Computed values

GdFePt (Imma, No. 74) (-1.2% biaxial strain in the (001) plane) was studied in PBE, where its electronic density of states near the Fermi level (within about 0.2 eV) equals 0.840 states/eV per atom, its electron spin polarization in an energy window around EF equals -51.64 %, its highest spin moment of any atom equals 6.653 μB, its total energy per atom referenced to zero strain equals 3.478 meV atom⁻¹ and its ⟨σ∥⟩ (tension positive) equals -2.516 GPa.